According to r2SCAN, triclinic KNa2P3O9 (P-1) (at 300 kelvin) has a frequency below which phonons contribute 50% of κL in 100 nm grains of 48 cm⁻¹ and a frequency below which phonons contribute 90% of κL in 100 nm grains of 149 cm⁻¹.
According to r2SCAN with spin–orbit coupling, free carriers (electrons) in triclinic KAlAs2O7 (P-1) has a thermoelectric power (TEP) at 300 K with doping of 1e+18 per cubic centimetre of -406 μV/K, a thermoelectric power (TEP) at 300 K with doping of 1e+19 per cubic centimetre of -215 μV/K and a thermoelectric power (TEP) at 300 K with doping of 1e+20 per cubic centimetre of -70 μV/K.
At the r2SCAN+rVV10 level, tetragonal Hg3BeTe4 (I-42m) shows a lattice vibrational free energy at 50 K of 21 meV atom⁻¹, a lattice vibrational free energy at 100 K of 12 meV atom⁻¹, a lattice vibrational free energy at 200 K of -20 meV atom⁻¹, a lattice vibrational free energy at 298 K of -64 meV atom⁻¹, a lattice vibrational free energy at 600 K of -240 meV atom⁻¹ and a lattice vibrational free energy at 1000 K of -533 meV atom⁻¹.
According to r2SCAN+U, trigonal CuMnAsO6 (P-31c) has an atomic volume of 9.5 A^3/atom.
At the r2SCAN+U level, Li2CoW2O8 (P-1) (at 600 K) shows a κ_lat of 2.7 W m-1 K-1, a κL (isotopically pure) of 2.7 W m-1 K-1, a lattice thermal conductivity including grain-boundary scattering (100 nm grains) of 2.3 W m-1 K-1, a lattice heat diffusivity of 0.74 mm²/s, an isochoric heat capacity per unit volume of 3.61 MJ/(m³ K) and a heat-capacity-weighted mean anharmonic linewidth relative to frequency (%) of 5.2.
According to r2SCAN and r2SCAN+rVV10, InSbSe3 (Pnma) has an electronic dielectric constant of 10.6, an ε_ion of 18.7, a refraction index of 3.26, an optical birefringence of 0.377, a sub-gap reflectivity R of 0.282 and an electronic dipole polarizability of 24.7 Å³ per formula unit.
At the r2SCAN level, orthorhombic LaY7O12 (I212121) (at 600 kelvin) shows a frequency below which phonons contribute 50% of κL in 100 nm grains of 64 cm⁻¹ and a frequency below which phonons contribute 90% of κL in 100 nm grains of 163 cm⁻¹.
According to r2SCAN, AgTaWO6 (R3) has a lattice vibrational free energy at 50 K of 63 meV atom⁻¹, a lattice vibrational free energy at 100 K of 60 meV atom⁻¹, a lattice vibrational free energy at 200 K of 49 meV atom⁻¹, a lattice vibrational free energy at 298 K of 29 meV atom⁻¹, a lattice vibrational free energy at 600 K of -69 meV atom⁻¹ and a lattice vibrational free energy at 1000 K of -253 meV atom⁻¹.
According to HSE06 with spin–orbit coupling, tetragonal ordered CdTe0.5S0.5 (P-4m2) has a ratio of a-axis electrical conductivity to relaxation time at 600 K without doping of 3.5e-05 ×10¹⁸ per Ω m s, a ratio of a-axis electrical conductivity to relaxation time at 900 K without doping of 0.0030 ×10¹⁸ per Ω m s, a σcc/τ at zero doping and T = 600 K of 3.2e-05 ×10¹⁸ per Ω m s and a σcc/τ at zero doping and T = 900 K of 0.0028 ×10¹⁸ per Ω m s.
According to r2SCAN, the Sn 3d core level of RhSn2 (Cmce) (reference: white tin, in space group 141) has a binding energy EB (EF = 0) of 484.92 eV, a ΔBE of 0.02 eV, an initial-state contribution to the core-level shift of -0.13 eV and a screening contribution to the core-level shift of 0.15 eV.
According to HSE06 with spin–orbit coupling, electrons in ZrSnTe4 (Cmc21) has a thermoelectric power (TEP) at 600 K with doping of 1e+18 per cubic centimetre of -455 μV/K, a thermoelectric power (TEP) at 600 K with doping of 1e+19 per cubic centimetre of -378 μV/K, a thermoelectric power (TEP) at 600 K with doping of 1e+20 per cubic centimetre of -196 μV/K and a thermoelectric power (TEP) at 600 K with doping of 1e+21 per cubic centimetre of -58 μV/K.
At the r2SCAN with spin–orbit coupling level, free carriers (electrons) in orthorhombic ordered MgTe0.75S0.25 (Pmm2) shows a maximum PF/τ at 300 K of 2.1 ×10¹⁰ W/(m K² s), a maximum PF/τ at 600 K of 7.9 ×10¹⁰ W/(m K² s) and a maximum PF/τ at 900 K of 17 ×10¹⁰ W/(m K² s).
At the PBEsol level, Gd2CCl (R-3m) shows a room-temperature resistivity of 30.0 μΩ·cm.
At the r2SCAN+rVV10 level, Ba2AuSe (Pmmn) shows a phonon cutoff frequency of 128 cm⁻¹, a mean vibrational frequency of 79 cm⁻¹, a Debye temperature ΘD based on the mean phonon frequency ⟨ω⟩ of 152 K, a largest phonon DOS gap of 0 cm⁻¹, a zero-point energy (ZPE) of 14.8 meV atom⁻¹ and a specific heat cv at 298 K of 0.179 kJ/(kg K).
At the PBEsol with spin–orbit coupling level, Hf2SnC MAX phase (P63/mmc) shows a phonon energy ħω below which 50% of the resistivity ρ(77 K) arises of 14 meV.
According to r2SCAN and r2SCAN+rVV10, rhombohedral Zn3In2Te6 (R3) (remark: signs depend on the cell's orientation) has an electronic contribution to the Pockels coefficient r33 of -7.04 pm/V, an electronic contribution to the Pockels coefficient r13 of 1.75 pm/V, an electronic contribution to the Pockels coefficient r51 of 1.77 pm/V, an electronic contribution to the Pockels coefficient r11 of -0.80 pm/V, an electronic contribution to the Pockels coefficient r41 of 0.00 pm/V and an electronic contribution to the Pockels coefficient r22 of 0.04 pm/V.
At the r2SCAN+rVV10 level, K3AsSe3 (P213) shows a mean onsite force constant of the potassium atoms of 32 N/m, a mean onsite force constant of the arsenic atoms of 155 N/m and a mean onsite force constant of the selenium atoms of 79 N/m.
At the r2SCAN level, rhombohedral ZnIrF6 (R-3) shows an atomic volume of 12.4 A^3/atom.
According to HSE06, the Nb 3d5/2 core level of BiNbO4 (Pnna) has a binding energy with respect to the top of the valence band of 203.06 eV.
At the r2SCAN level, monoclinic Ba3YPtRuO9 (C2/m) shows a lattice vibrational free energy at 50 K of 55 meV atom⁻¹, a lattice vibrational free energy at 100 K of 52 meV atom⁻¹, a lattice vibrational free energy at 200 K of 39 meV atom⁻¹, a lattice vibrational free energy at 298 K of 17 meV atom⁻¹, a lattice vibrational free energy at 600 K of -88 meV atom⁻¹ and a lattice vibrational free energy at 1000 K of -284 meV atom⁻¹.
According to r2SCAN, monoclinic MgZn3W4O16 (P2) (remark: signs depend on the cell's orientation) has a piezoelectric stress coefficient e34 of -0.19 C/m2 and a piezoelectric stress coefficient e36 of -0.04 C/m2.
According to r2SCAN with spin–orbit coupling, BaCaGe (Pnma) (remark: The undoped crystal's own electrons and holes change the coefficient by 10 μV/K or more up to 10¹⁹ per cm³ at 600 K and up to 10²⁰ at 900 K, and the second set's often at heavier doping and lower temperature too. Those values, of which some even have their sign reversed, hang on the gap, and on giving electrons and holes the same relaxation time. r2SCAN usually makes a gap too narrow. HSE06 gives these bands a gap of 0.68 eV) has a S_undoped(300 K) of -380 μV/K, a S_undoped(600 K) of -234 μV/K and a S_undoped(900 K) of -188 μV/K.
At the r2SCAN with spin–orbit coupling level, p-type transport in tetragonal BaScS2F (P4/mmm) shows a highest power factor normalised by the relaxation time at 300 K with a Seebeck coefficient of magnitude no less than 100 microvolts per K of 4.7 ×10¹⁰ W/(m K² s) and a highest power factor normalised by the relaxation time at 600 K with a Seebeck coefficient of magnitude no less than 100 microvolts per K of 18 ×10¹⁰ W/(m K² s).
According to HSE06 with spin–orbit coupling, free carriers (electrons) in rhombohedral BaSiF6 (R-3m) has a thermoelectric power (TEP) at 900 K with doping of 1e+18 per cubic centimetre of -546 μV/K, a thermoelectric power (TEP) at 900 K with doping of 1e+19 per cubic centimetre of -349 μV/K and a thermoelectric power (TEP) at 900 K with doping of 1e+20 per cubic centimetre of -164 μV/K.